GaAlAs2 (space group P-4m2) in which O replaces 3.12% of the As atoms (6.8×10²⁰ cm⁻³) (ordered alloy, periodic array of neutral dopants, at the undoped r2SCAN lattice, site symmetry m, no spin-orbit coupling) was studied in r²SCAN (remark: not checked against measurements; another form is close in energy, and other methods may prefer it), where its height of the zone-center valley above the bottom of the conduction band in the pure host equals 0.074 eV and its energy of the conduction valley at 0.94 along Γ→M above the CBM, undoped host equals 0.304 eV.